Simulation summary

pristine Ir(111), I atom (bonded to H, and to Ir of the surface) of intact adsorbed HI, coverage 0.98 × 10¹⁴ cm⁻² | PBEsol ΔSCF on r2SCAN+rVV10 geometries (remark: not checked against measurements; at best metastable, as a reacted form is lower) | I 3d5/2 binding energy shift relative to I bonded to H in gas-phase HI (work function of the adsorbate-free surface added): -1.25 eV
Ca-doped polar orthorhombic HfO$_2$ (Pca2₁) with Ca on 6.25% of cation sites and charge-compensating vacancies on 3.12% of O sites, coherent with the (111) plane of the polar phase at 0% biaxial strain, in its own most stable orientation, one SQS supercell (Hf$_{30}$Ca$_2$O$_{62}$) | r2SCAN+rVV10 (remark: not checked against measurements) | shortest axis of the pseudocubic unit cell: 5.023 Å | intermediate pseudocubic lattice parameter: 5.088 Å | long-axis lattice parameter of the pseudocubic cell: 5.238 Å
TiSi2 (Fddd), Rh migration by the vacancy mechanism, starting from Rh on Si's site and a vacancy of Si, whose lowest pair has Rh moved to Ti's site, axes a < b < c | r2SCAN (remark: this method missed its lab check) | extrinsic diffusion activation energy (fixed vacancy concentration): 0.16 eV
P diffusion along the [1-100] symmetric tilt boundary with a (11-24) boundary plane in hcp Ru | RPBE (remark: the same calculation in r2SCAN missed its lab check) | segregation energy referenced to the solute's lowest-energy site in bulk Ru (negative values favor segregation): -2.12 eV
amorphous In-Ga-Zn oxide (In:Ga:Zn = 1:3:2), O atom (bonded to 1 In and 2 Ga; 2.55 Å from the defect) at an O vacancy with one H 2.1 Å away (charge -1; as H on metal; the missing O was bonded to 1 In, 1 Ga and 1 Zn; the metals nearest to the vacant site are Zn at 1.5 Å, Ga at 1.6 Å, In at 2.4 Å, Ga at 3.1 Å and Zn at 3.3 Å) | HSE06 on r2SCAN geometries (remark: such values missed their lab check; a learned potential made the glass; the structure isn't a minimum in HSE06; metals trap two of the electrons, and in HSE06 such forms are almost never as stable as charge +1) | ¹⁷O C_Q: 5.57 MHz
α-cristobalite SiO2(101) with 4.9 single silanols per nm², reaction O-AlMe2* + tBuOH → O-AlMe(OtBu)* + CH4 (co-reactant's ligand exchange; following O-H* + AlMe3 → O-AlMe2* + CH4; the grafted Al is bonded to one O and one OH of the surface), 1.63 nm² cell | transition-state theory on HSE06-D3(BJ)//r2SCAN+rVV10 with a CCSD(T) cluster correction (remark: r2SCAN+rVV10 missed its lab check on barriers) | log10 of the rate constant (s⁻¹) for reaction from the adsorbed state at 100 °C: 0.3 | log10 of the rate constant (s⁻¹) for reaction from the adsorbed state at 200 °C: 2.9 | log10 of the rate constant (s⁻¹) for reaction from the adsorbed state at 300 °C: 4.6 | log10 of the rate constant (s⁻¹) for reaction from the adsorbed state at 400 °C: 5.8
amorphous gallium-zinc oxide (2:1 Ga:Zn), Zn atom (bonded to 5 O; to 6 O without the defect; 3.00 Å from the defect) at interstitial H (charge -1; as H on metal; nearest metals Ga at 1.7 Å, Zn at 1.8 Å, Ga at 2.2 Å, Zn at 3.0 Å and Ga at 3.1 Å) | LAK on r2SCAN geometries (remark: such values missed their lab check; a learned potential made the glass; usually not the lowest form at this charge) | ⁶⁷Zn quadrupole coupling constant (C_Q): 20.0 MHz
reaction NiCp(NO)* → Ni(cyclo[CCHCHCHCH])(NO)* + H* on Ni/Si-terminated NiSi(111) precovered with 2.6 Si per nm², cell cross-section 1.16 nm^2 | harmonic transition-state theory on RPBE//rev-vdW-DF2 (remark: may be too fast, as any rise to the separated fragments isn't counted) | base-10 logarithm of the reactive sticking coefficient at 300 °C: -13.1
gaseous BCl2(Me-amd), name: dichloro(N,N'-dimethylacetamidinato)borane | binary-encounter-Bethe (BEB) theory on G0W0 levels//ωB97X-D3(BJ) (remark: this method missed its lab check) | peak electron-impact total ionization cross section (TICS): 24.0 Å²
AlN(10-10) (clean surface), surface Al atom (bonded to 3 N, and to N of the adsorbate; 0.1 Å above the adsorbate-free surface's top heavy atom; one of 3 alike) beside reacted W(NtBu)2(NMe2)2 (split into C10H24N3W (on Al and N) and C2H6N (on Al)), coverage 0.59 × 10¹⁴ cm⁻² | PBEsol ΔSCF on r2SCAN+rVV10 geometries (remark: its lab check passed, but had no case like this; other products may be lower) | Al 2p3/2 binding energy shift relative to the substrate peak: 0.11 eV
gaseous SbH(tBu)2, name: bis(tert-butyl)hydridoantimony | binary-encounter-Bethe (BEB) theory on G0W0 levels//ωB97X-D3(BJ) (remark: not checked against measurements) | k$_{ion}$ (Maxwellian electrons, k$_{BT}$ = 2 eV): 1.1e-15 m³/s | k$_{ion}$ (Maxwellian electrons, k$_{BT}$ = 3 eV): 7.4e-15 m³/s | k$_{ion}$ (Maxwellian electrons, k$_{BT}$ = 5 eV): 4.4e-14 m³/s | k$_{ion}$ (Maxwellian electrons, k$_{BT}$ = 10 eV): 2.2e-13 m³/s
amorphous indium-zinc oxide (1:5 In:Zn), O atom (neighbours Zn at 1.97 Å (which has 4 O), Zn at 2.03 Å (5 O), In at 2.21 Å (6 O), In at 2.22 Å (6 O); 3.74 Å from the defect) at an O vacancy (charge +2; the missing O was bonded to 3 In; nearest metals In at 2.1 Å, In at 2.3 Å, In at 2.9 Å, Zn at 2.9 Å and Zn at 3.1 Å) | LAK with a full core hole on r2SCAN geometries (remark: such values missed their lab check; a learned potential made the glass; includes a lasting rearrangement of the glass) | E$_{onset}$(with defect) − E$_{onset}$(without defect) for the same atom's O K-edge absorption: -0.08 eV | defect-induced shift of the same atom's O K-edge absorption centroid: 0.18 eV
amorphous gallium-zinc oxide (1:2 Ga:Zn), Zn atom (with a share of the trapped electrons; neighbours O at 1.93, 2.03 and 2.07 Å; nearest metal Zn at 2.40 Å; 1.83 Å from the defect) at an O vacancy (charge 0; the missing O was bonded to 1 Ga and 3 Zn; nearest metals Zn at 1.7 Å, Zn at 1.8 Å, Zn at 1.9 Å, Ga at 3.0 Å and Zn at 3.2 Å) | r2SCAN (remark: such values missed their lab check; a learned potential made the glass; includes a lasting rearrangement of the glass; the sign means little, as η is near 1) | ⁶⁷Zn quadrupole coupling constant (C_Q): 18.3 MHz | quadrupolar asymmetry parameter η$_Q$: 0.98
product complex of the gas-phase ligand exchange Ru(acac)2(CO)2 + AlH3 → RuH(acac)(CO)2 + AlH2(acac), singlet; acac: acetylacetonate | ωB97X-D3(BJ) | r_Al–O (bond formed during the reaction): 1.83 Å | aluminum-oxygen bond order from Mayer analysis for the bond that the reaction forms: 1.41
β-Si3N4(0001) with 6.0 NH2 and 6.0 NH per nm², band of the antisymmetric N-H stretch of weakly hydrogen-bonded NH2 bonded to Si (one mode per cell) at the reacting site after the step N-H* + Hf(NEtMe)4 → N-Hf(NEtMe)3* + HNEtMe, 1.5 nm² cell | r2SCAN+rVV10 (remark: such values missed their lab check in r2SCAN+rVV10; the product may have lower forms; rough for a hydrogen-bonded group) | Morse estimate of the anharmonic vibrational wave number: 3436 cm^-1
ordered Hf$_{0.5}$Zr$_{0.5}$O$_2$ (Pc), Rh substitutional on Hf (Rh$_{Hf}$), polar orthorhombic phase, Hf and Zr in alternate (001) planes, charge 0, spin 1/2, about C1 symmetry, nucleus: Rh with 6 O at 1.94 to 2.09 Å, part of the defect and with the most spin | HSE06 | integrated spin magnetization in the atom's Voronoi volume: 0.714 electrons | PAW-sphere s spin population of the atom: 0.003 electrons | N$_p$↑ − N$_p$↓ in the atom's PAW sphere: 0.007 electrons | atomic d spin population ρ$_d$ (PAW sphere): 0.688 electrons | f-orbital spin population in the atom's PAW sphere: 0.001 electrons
gaseous Zn(SiCl3)Cl, name: chloro(trichlorosilyl)zinc | CCSD(T)//ωB97X-D3(BJ) (remark: not checked against measurements) | vertical ionization potential: 10.61 eV | adiabatic ionization energy: 9.95 eV | EA (vertical): 0.22 eV | electron affinity (adiabatic): 1.25 eV | vertical detachment energy of the anion: 2.43 eV
GeSe$_2$ glass, one CH4 molecule, single-cell bottleneck, center-to-nearest-atom distance 1.84 Å in the pristine glass, closest approach 2.52 Å between H and Se, evaluated at the transition state | r2SCAN+rVV10 (remark: a learned potential made the glass; the gas only turns or shifts at the saddle; the barrier is only a lower bound for its path; a lower path may be missing) | 7th highest guest harmonic frequency in the frozen-host approximation: 1320 cm^-1 | 8th highest guest harmonic frequency in the frozen-host approximation: 1300 cm^-1 | 9th highest guest harmonic frequency in the frozen-host approximation: 1290 cm^-1 | 10th highest guest harmonic frequency in the frozen-host approximation: 440 cm^-1 | 11th highest guest harmonic frequency in the frozen-host approximation: 300 cm^-1 | 12th highest guest harmonic frequency in the frozen-host approximation: 280 cm^-1
loss of one Cl atom from adsorbed SiClCH2CHCH2 to the Co/Si-terminated CoSi2(110) surface, leaving SiCH2CHCH2* and Cl* | RPBE//rev-vdW-DF2 (remark: the surface itself rearranges) | forward activation barrier from the adsorbed reactant: 0.61 eV
amorphous indium-gallium oxide (1:1 In:Ga), 13 O atoms (those within 4 Å of the defect) at an O vacancy holding one H (charge +1; as H on metal; the missing O was bonded to 3 In and 1 Ga; nearest metals In at 2.5 Å, In at 2.5 Å, In at 2.7 Å, Ga at 2.7 Å and In at 3.0 Å) | r2SCAN (remark: not checked against measurements; a learned potential made the glass; includes a lasting rearrangement of the glass; without the cell's charged background, about 0.2 eV higher per unit of positive charge) | mean O 1s ΔBE (initial state, same atoms, defective minus defect-free): 0.10 eV
ZnEt2 adsorbed on Ge(111), with one H on each top Ge atom, adsorbed as the whole molecule, 0.80 per square nanometre | RPBE-D3//r2SCAN+rVV10 (remark: not checked against measurements) | adsorption energy (negative if bound): -0.44 eV
the aqueous cleavage of the Si-O bond of Si(C2H5)(CH3)2-OSiH3 (a cluster model of a silylated oxide or low-k film) by acid hydrolysis with H3O⁺, 3 further explicit waters, etchant at 1 mol/L, direct path with no adduct | r2SCAN-D4/SMD//B3LYP-D4 (remark: this method missed its lab check; probably too high, as the hydronium must stay beside the bond) | free energy of activation ΔG$_{act}$ (25 °C, max. rise from reactants or any prior minimum): 106.1 kJ mol⁻¹ | lg(k/s⁻¹) per bond from Eyring theory at 25 °C and c(etchant) = 1 mol/L: -5.8
bare Si0.5Ge0.5(100), with buckled dimers (p(2×2)), C atom (bonded to H and 2 C; one of 5 alike) of intact adsorbed aniline, coverage 0.82 per nm² | r2SCAN on r2SCAN+rVV10 geometries (remark: one random arrangement of the alloy; less sure, as electrons probably drifted into a level that the hole pulls down) | final-state partial charge on C from Bader analysis, including the charge of the core hole: -1.22 e | screening electrons gained by the adsorbate with the core hole (Bader count, which overstates charge transfer): 0.26
otherwise clean GaN(10-10) surface, reaction SiH2Cl2(g) + NH2* → NH(SiH2Cl)* + HCl(g) (exchange with a surface group; the two bonds swap partners) at a surface Ga atom, neighbouring N atom carrying H, lateral cell area 1.32 nm² | HSE06-D3(BJ)//r2SCAN+rVV10 (remark: not checked against measurements; a barrierless path may exist; a lower path may exist) | energy barrier measured from an intermediate: 1.62 eV | E$_{TS}$ relative to separated reactants: -0.78 eV | activation energy of the reverse reaction starting from an intermediate: 1.20 eV | overall reaction barrier, maximum energy rise from any state to a subsequent state, including product desorption: 1.85 eV